Calculated properties

alpha-Al2O3, point defect La_Al, overall spin moment 1 μB when the defect charge is +1, 0 μB when it is 0 | DD-r²SCAN (remark: such values missed their lab check) | photon energy of vertical emission on electron capture at charge +1, if radiative: 6.46 eV | vertical photoionisation energy for electron release from charge state 0: 9.72 eV | vertical transition energy for radiative hole capture, initial charge state 0: 0.43 eV | Franck-Condon photoionization energy for hole release from charge +1: 3.69 eV
HfZrO4 (space group Pc), W on Hf's site next to interstitial H, net spin 1 μB at charge 0 and 2 μB at charge -1, in a metastable form at charge -1 | HISS (remark: the host also self-traps holes; such values missed their lab check) | vertical transition energy for radiative hole capture, initial charge state -1: 3.20 eV